compound	space group	system	theory	remark	result
Ti at the Σ11 (113)[1-10] symmetric tilt grain boundary in bcc Mo	-	substituting for Mo, 1.01 solute atoms per nm²	r2SCAN	-	shortest Ti-Mo distance 2.68 Å; Bader charge of the Ti solute 1.31 e; expansion normal to the boundary, relative to the clean one 0.01 Å
Si(111):H (1 H per top Si)	-	etch step (*Si)GeH2Cl + HF(g) → *SiH + GeH2ClF(g) (HF breaking the last Ge-Si back bond), supercell cross-section 1.15 nm²	HSE06-D3(BJ)//r²SCAN+rVV10 with a ωB97M-V cluster correction	not checked against measurements	adsorption energy before reaction (negative if bound) -0.27 eV; reaction energy (from the separated reactants to the separated products) 0.02 eV; reaction energy (from the separated reactants to the adsorbed products, before desorption) -0.20 eV; desorption energy of the gaseous product 0.23 eV
gaseous HF	-	name: hydrogen fluoride	r²SCAN-D4//ωB97X-D3(BJ)	this method's mean absolute error is over its lab check's limit	vertical ionization energy 16.06 eV
cubic Lu3TlC	Pm-3m, #221	structure optimized with r2SCAN	r²SCAN + SOC	its Fermi surface is small, so slight doping could change this greatly	product ρλ of resistivity and mean free path (constant mean free path) 350 ×10⁻¹⁶ Ω m²
cubic VC	Fm-3m, #225	bound H–vacancy pair, with the vacancy on the C site,, H at a site neighboring 6 V	r2SCAN	not checked against measurements; run without spin, though r2SCAN would give the crystal moments	binding energy of interstitial H to the vacancy (positive if they attract, without zero-point energy) 1.78 eV; binding energy of interstitial H to the vacancy (positive if they attract, with zero-point energy) 1.93 eV
WC	P-6m2	Cu migration by the vacancy mechanism, on W's site, paired with a vacancy of W	r2SCAN	-	Bader charge of Cu (in the lowest state) 0.54 e; magnetic moment of Cu (in the lowest state) 0.0 μB; relaxation volume (in the lowest state) -2.2 Å³; shortest Cu-C distance (in the lowest state) 2.08 Å
polar orthorhombic (Pca21) ZrO2 with Gd on 6.25% of the cation sites, Ce on 3.12% of the cation sites and compensating vacancies on 1.56% of the O sites	-	stress-free, one quasi-random Zr29Gd2CeO63 cell, uniform polarization reversal with oxygen crossing the cation planes, through Pbcm	PBEsol	the same calculation in r2SCAN+rVV10 missed its lab check; real films switch at far lower fields	intrinsic coercive field from the path's steepest slope (forward) 13.8 MV/cm; intrinsic coercive field from the path's steepest slope (backward) 16.9 MV/cm
anatase TiO2:Te (4 Te_Ti per 8 f.u.)	-	single quasirandom configuration, fully relaxed at zero pressure	PBEsol	the same calculation in r2SCAN+rVV10 missed its lab check; functionals give different forms of the rutile cell; the anatase cell is partly reconstructed; functionals give different forms of the anatase cell; these methods wrongly put other TiO2 phases below rutile	energy relative to the rutile phase -48.2 meV per formula unit
CN adsorbed on Ru(0001) precovered with 5.9 N per nm²	-	1.02 nm² cell	optB88-vdW//rev-vdW-DF2	the same calculation in rev-vdW-DF2 missed its lab check on clean surfaces	formation energy (against CH4(g), NH3(g) and H2(g)) 2.33 eV; change in adsorption energy from the clean surface (positive if weaker) 0.66 eV
a-In-Ga-O (cation ratio In:Ga = 3:1)	-	O atom (bonded to 1 In and 3 Ga at 1.90 to 2.50 Å), defect-free, melt-quenched sample 2	r²SCAN with semicore states	such values missed their lab check; a learned potential made the glass	quadrupole coupling C_Q of ¹⁷O 4.49 MHz
cubic Pt	Fm-3m, #225	cleavage along a (111) plane doped with Cu at Pt sites, 1 Cu per 4 primitive in-plane unit cells (planar density 3.72 × 10¹⁴ cm⁻²), electrically neutral cell, fracture plane between layers initially 2.27 Å apart	r2SCAN	a lower, probably false magnetic state was set aside	rigid separation energy (at a rigid opening of 0.25 Å) 0.350 J/m²; rigid separation energy (at a rigid opening of 0.45 Å) 0.898 J/m²; rigid separation energy (at a rigid opening of 0.65 Å) 1.467 J/m²; rigid separation energy (at a rigid opening of 0.9 Å) 2.082 J/m²; rigid separation energy (at a rigid opening of 1.4 Å) 2.901 J/m²; rigid separation energy (at a rigid opening of 2.2 Å) 3.450 J/m²
surface reaction HCO_ads → CH_ads + O_ads on single-crystal Ir(211)	-	-	harmonic transition-state theory on RPBE//rev-vdW-DF2	-	log10 of the forward rate constant in s⁻¹ (200 °C) -1.9; log10 of the forward rate constant in s⁻¹ (300 °C) 0.6; log10 of the forward rate constant in s⁻¹ (400 °C) 2.4; log10 of the backward rate constant in s⁻¹ (300 °C, per site at unit coverages) -1.9
interstitial O in amorphous In-Ga oxide (In:Ga = 1:1)	-	at a site where it rests at charge 0 as a peroxide ion, with O bonded to Ga at 1.89 Å, In at 2.21 Å, and O bonded to In at 2.15 Å, Ga at 2.27 Å, In at 2.37 Å, Fermi level at the conduction band minimum, against ½O2	DD-PBE0	a learned potential made the glass; not checked against measurements, and a related check on crystals missed; a single hole may be bound too weakly; one site in one model	formation energy (charge -1) 0.17 eV
Br-covered Cu(111) at a coverage of 18.2 Br atoms/nm², starting from the clean surface	-	removal of one surface atom as CuBr2(g), 0.66 nm^2 surface supercell	r²SCAN+rVV10	not checked against measurements; a rebuilt layer, which a real surface needn't reach; an upper bound	removal energy (at the easiest site found, with any ligands taken from the surface) 1.55 eV
low-density amorphous InGaZnO4 (5.53 g/cm³)	-	16 O atoms (those within 4 Å of the defect) at an O vacancy holding two H (charge 0; as two H on metals; the missing O was bonded to 2 In and 2 Zn; nearest metals In at 2.0 Å, Zn at 2.2 Å, In at 2.3 Å, Zn at 2.5 Å and Zn at 3.5 Å)	r2SCAN	not checked against measurements; a learned potential made the glass	mean initial-state O 1s binding-energy shift (relative to the same atoms without the defect) -0.04 eV
wurtzite CoO(0001) with 5.7 bridging OH per nm² (a model of cobalt's native oxide)	-	HfCl4 adsorbed on a full inhibitor layer of butanethiol (bound by BuSH + OH* → C4H9S* + H2O; 5.7 per nm²), less one molecule per cell,, 1.40 nm² cell, gas at 10 Pa	transition-state theory on rev-vdW-DF2//r²SCAN+rVV10	not checked against measurements; this method nearly closes the oxide's gap; with estimated vibrations	log10 of the equilibrium fractional coverage by the intact molecule, ignoring reactions (250 °C) -7.9
4H-SiC	P63mc	P on Si's site next to interstitial H, on the quasi-cubic site of Si, net spin 0 μB at charge +2 and 1 μB at charge +1, in a metastable form at charge +1	r2SCAN	one charge is never the lowest (negative U); it has rearranged away from the named sites; the pair isn't bound at some charges; such values missed their lab check	relaxation energy (charge +2, from the geometry of charge +1) 0.75 eV
single Pb atom on unsupported graphene with a 5-7-7-5 Stone-Wales defect	-	as adsorbed	r²SCAN+rVV10	this method missed its lab check	distance from the sheet's mid-plane 2.48 Å
tetragonal SrTiO3	I4/mcm, #140	missing titanium atom (V_Ti), -1 charge state, S = 1/2, symmetry close to C1	PBEsol on HSE06 geometries	this charge is never the stable one; the state is in doubt; some of the distortion may be the host's own	net spin on all the O atoms 0.99 electrons; net spin on all the Sr atoms 0.00 electrons; net spin on all the Ti atoms 0.01 electrons
amorphous HfO2 with 6.7×10¹⁴ OH/cm²	-	reaction O-H* + HfCp(NMe2)3 → O-Hf(C5H5)(NMe2)2* + HNMe2 (HfCp(NMe2)3 = (cyclopentadienyl)tris(dimethylamido)hafnium) at a full inhibitor layer of butylamine (bound by BuNH2 + OH* → C4H10N* + H2O; 4.2 per nm²), simulation cell cross-section 1.19 nm²	optB88-vdW//r²SCAN+rVV10	not checked against measurements; a surface atom is drawn up, over an unknown barrier; one patch of a glass that a learned potential made; the separated products may be too high	reaction energy (from the separated reactants to the separated products) 1.45 eV
reaction NH* + O* → OH* + N* on Sc/Si-terminated ScSi(010) (axes c < a < b)	-	-	optB88-vdW//rev-vdW-DF2	the same calculation in rev-vdW-DF2 missed its lab check; the program warned about an electronic state; a lower minimum lies just before the saddle	activation barrier from the separately adsorbed reactants 0.22 eV
amorphous In-Ga-Zn oxide (In:Ga:Zn = 1:3:6)	-	interstitial H (charge 0; as H on metal; nearest metals Zn at 1.7 Å, Zn at 1.7 Å, Zn at 2.8 Å, Zn at 3.0 Å and Zn at 3.1 Å)	HSE06 on r²SCAN geometries	not checked against measurements; a learned potential made the glass; the structure isn't a minimum in HSE06; this form is never the stable one in HSE06	standard deviation of the whole ESR pattern from In, Ga and H hyperfine splittings 9.6 mT; standard deviation of the whole ESR pattern from In, Ga and H hyperfine splittings (without the nucleus that adds most) 2.1 mT; participation ratio of the spin (as a share of a cell of about 150 atoms) 0.039
reaction Pt(MeCp)* → Pt* + (MeCp)* on Si-terminated PtSi(011) (axes b < a < c)	-	-	optB88-vdW//rev-vdW-DF2	the same calculation in rev-vdW-DF2 missed its lab check; the saddle is mainly another motion than the bond's breaking	activation barrier from the adsorbed reactant 0.59 eV
hydroxylated hexagonal La2O3(0001), with 10.0 OH per nm²	-	aniline adsorbed, 1.20 nm² cell	transition-state theory on rev-vdW-DF2//r²SCAN+rVV10	not checked against measurements; includes a rearrangement of the surface; the slab has a lower form; the surface has many forms, and lower ones may exist	Arrhenius activation energy of molecular desorption (250 °C) 0.81 eV; log10 of the rate constant of molecular desorption in s⁻¹ (150 °C) 8.1; log10 of the rate constant of molecular desorption in s⁻¹ (250 °C) 10.0; log10 of the rate constant of molecular desorption in s⁻¹ (350 °C) 11.2; log10 of the rate constant of molecular desorption in s⁻¹ (450 °C) 12.1